Calculated properties

At the r2SCAN+rVV10 level, a shorted capacitor of tetragonal (P4mm) PbZr0.5Ti0.5O3 (001) between Ru(0001) electrodes (11 cation planes thick, ending in PbO, ordered alloy, hcp Ru strained to fit the film, single domain) (remark: the same calculation in HSE06 missed its lab check; an interface reacted) shows an electron barrier (interface that the polarization points away from) of 0.78 eV, an electron barrier (interface that the polarization points toward) of 1.44 eV, a hole barrier (interface that the polarization points away from) of 2.01 eV and a hole barrier (interface that the polarization points toward) of 1.35 eV. At the LAK ΔSCF on r2SCAN geometries level, an O atom (of a hydroxyl; neighbours Zn at 1.99 Å (which has 4 O), Zn at 2.03 Å (4 O), Zn at 2.10 Å (4 O); H at 1.007 Å; 1.01 Å from the defect) at interstitial H (charge -1; as a hydroxyl; nearest metals Zn at 2.4 Å, Zn at 2.4 Å, Zn at 2.5 Å, Zn at 2.6 Å and Ga at 2.7 Å) in amorphous ternary oxide containing gallium and zinc in a mole ratio of 1 to 1 (remark: a learned potential made the glass; metals trap two of the electrons; includes a lasting rearrangement of the glass; without the cell's charged background, about 0.2 eV higher per unit of positive charge) shows a core-level O 1s binding-energy shift (relative to its element's mean in the defect-free film) of 0.94 eV.